Task: estimate the EAM (force field) result for FePt$_{6}$Ni (P4/mmm) (+2% biaxial strain in the (001) plane, other dimensions held).
Answer: energy relative to the unstrained cell 19.55 meV/atom and mean in-plane stress, positive in tension 10.84 GPa

Task: estimate the PET-OMat-S (machine-learned potential) result for Mo3Co2NiSi3 (P3m1) (-2% uniaxial strain along [1-100]).
Answer: energy relative to the unstrained cell 1.534 meV/atom and uniaxial stress, positive in tension -1.758 GPa

Task: estimate the SevenNet-0 (machine-learned potential) result for Co$_{10}$NiPtAl$_{4}$ (Imm2) (-1.5% uniaxial strain along [100]).
Answer: energy relative to the unstrained cell 1.604 meV/atom and uniaxial stress, positive in tension -3.042 GPa

Q: What does EAM (force field) give for gamma′-trinickel aluminide (-2% biaxial strain in the (001) plane)?
A: The energy relative to the unstrained cell is 4.627 meV/atom and the mean in-plane stress, positive in tension is -3.174 GPa.

Task: estimate the MACE-MPA-0 (machine-learned potential) result for Al4InGaP4As2 (Cm) (+1.5% uniaxial strain along [001]).
Answer: energy relative to the unstrained cell 1.640 meV/atom and uniaxial stress, positive in tension 1.562 GPa

Task: estimate the SevenNet-0 (machine-learned potential) result for Lu2SSe2 (Immm) (+2% uniaxial strain along [001]).
Answer: energy relative to the unstrained cell 1.306 meV/atom and uniaxial stress, positive in tension 0.777 GPa

Task: estimate the rVV10 result for monoclinic benzene (C6H6) (P21/c) (-3% biaxial strain in the (001) plane).
Answer: energy relative to the unstrained cell 0.714 meV/atom and mean in-plane stress, positive in tension -0.416 GPa

Q: What does MACE-MPA-0+D3(BJ) (machine-learned potential) give for YBrClI (P$\bar{1}$) (+1% uniaxial strain along [010])?
A: The energy relative to the unstrained cell is 0.453 meV/atom and the uniaxial stress, positive in tension is 0.478 GPa.

Task: estimate the GFN1-xTB (tight binding) result for InAl$_{3}$As$_{2}$P$_{2}$ (P3m1) (-1.5% uniaxial strain along [11-20], other dimensions held).
Answer: energy relative to the unstrained cell 1.680 meV/atom and uniaxial stress, positive in tension -1.609 GPa

Task: estimate the r2SCAN meta-GGA result for Hf$_{2}$Ti$_{2}$MoIr$_{3}$ (I$\bar{4}$m2) (+0.5% biaxial strain in the (001) plane).
Answer: energy relative to the unstrained cell 0.913 meV/atom and mean in-plane stress, positive in tension 2.034 GPa

Task: estimate the DFT (PBEsol) result for CdAs2 (I4122) (+1.6% biaxial strain in the (100) plane, other dimensions held).
Answer: energy relative to the unstrained cell 3.837 meV/atom and mean in-plane stress, positive in tension 1.611 GPa

Task: estimate the PET-OMAD-S (machine-learned potential) result for Hf4TeSe3 (C2) (-1.6% biaxial strain in the (010) plane).
Answer: energy relative to the unstrained cell 7.632 meV/atom and mean in-plane stress, positive in tension -3.877 GPa

Q: What does r2SCAN meta-GGA give for PtIn2GeO6 (R3) (+3.6% uniaxial strain along [0001], other dimensions held)?
A: The energy relative to the unstrained cell is 9.701 meV/atom and the uniaxial stress, positive in tension is 7.224 GPa.

Q: What does PBEsol+D3 give for CdZnO$_{2}$ (P3m1) (+1% uniaxial strain along [1-100], other dimensions held)?
A: The energy relative to the unstrained cell is 0.654 meV/atom and the uniaxial stress, positive in tension is 1.468 GPa.

Q: What does PET-MAD-S 1.6 (machine-learned potential) give for Be2HgZnTeSe3 (Cm) (+0.8% biaxial strain in the (001) plane)?
A: The energy relative to the unstrained cell is 0.886 meV/atom and the mean in-plane stress, positive in tension is 0.787 GPa.

Task: estimate the PET-OMat-S (machine-learned potential) result for RuIrNi$_{2}$Al$_{4}$ (Pmm2) (+2.25% biaxial strain in the (001) plane, other dimensions held).
Answer: energy relative to the unstrained cell 16.59 meV/atom and mean in-plane stress, positive in tension 8.631 GPa